DFT results

Compound & Case & Method & Remark & Ru Bader charge (ground state) [e] & Q$_{Bader}$ of Ru (final state, incl. core-hole charge) [e] \\
\hline
Ru(0001), with a full layer of H in fcc hollows & surface Ru atom (bonded to 2 H and 9 Ru, and to N of the adsorbate; level with the adsorbate-free surface's top heavy atom; one of 2 alike) beside intact adsorbed NO, coverage 0.99 per nm² & r²SCAN on r²SCAN+rVV10 geometries & a bond of the surface opens & 0.27 & -0.05 \\